Calculated properties

* beta-quartz SiO$_2$: rSCAN (remark: doubtful: it includes the strain energy of another functional's geometry) energy relative to the Fd-3m structure -16.93 meV/atom